Mn3Ni2AgP3 (space group No. 38), biaxially strained by -1.6% in the (001) plane by GGA-PBEsol => a-axis lattice constant 3.371 angstrom, b lattice parameter 9.850 angstrom, lattice constant c 6.433 angstrom, density ρ 7.509 g/cm3, mean NN distance 2.245 angstrom, d_min(Ag–first shell) 2.385 angstrom
RuNiSi4 (space group No. 166) by MACE-MPA-0 (machine-learned potential) => minimum optical phonon frequency ω_min at the Γ point (imaginary modes negative) 59.27 cm^-1
Ba2ScNbO6 (space group P4/mmm) by MACE-MPA-0+D3(BJ) (machine-learned potential) => volume 14.3 A^3/atom
cubic indium(III) phosphide (space group No. 216), under uniaxial strain of +1.5% in the [110] direction, other dimensions fixed by PET-MAD-S 1.6 (machine-learned potential) => strain energy per atom 1.834 meV per atom, uniaxial normal stress (compression negative) 1.571 GPa
Ba2PbTi3O9 (space group P4/mmm) by MACE-MPA-0 (machine-learned potential) => minimum optical phonon frequency ω_min at the Γ point (imaginary modes negative) -212.6 cm^-1
PbGeO2S2 (space group Cmmm) by PBE+D3 (remark: doubtful: it includes the strain energy of another functional's geometry) => enthalpy of formation -0.53 eV per atom
SnSi4C5 (space group No. 160), ε_[1-100] = -1.6%, uniaxial by GGA-PBEsol => volume 11.3 A^3/atom
GaZnInO4 (space group No. 160) by r2SCAN meta-GGA => enthalpy of formation -1.88 eV per atom
InAlN2 (space group P3m1), -1.5% uniaxial strain along [0001] by GGA-PBEsol => a-axis lattice constant 3.326 angstrom, lattice constant c 10.68 angstrom, density ρ 5.513 g/cm3, mean NN distance 1.964 angstrom, d_min(N–first shell) 1.865 angstrom, longest N–X distance (X = first-shell neighbor) 2.171 angstrom
Cd4Mn2S3Se3 (space group No. 156), in the unit cell of Cd4Zn2S3Se3 by r2SCAN meta-GGA => hole effective mass m_h* harmonically averaged over directions 0.438 m0, maximum site-projected spin moment 4.438 μ_B
CdTiSb2 (space group No. 160) by GGA-PBEsol => volume 25.7 A^3/atom
GeSi3C6 (space group No. 8), biaxially strained by +1.2% in the (010) plane by r2SCAN meta-GGA => volume 9.9 A^3/atom